Computed values

We ran GGA-PBEsol on FeCo<sub>6</sub>Ni<sub>2</sub> [Immm, no. 71] and found that its volume is 10 Å³ per atom.
We ran r²SCAN on Ba<sub>2</sub>CuAgSb<sub>2</sub> [P-6m2, no. 187] (+2% strain applied along the [11-20] axis) and found that its volume is 31 Å³ per atom.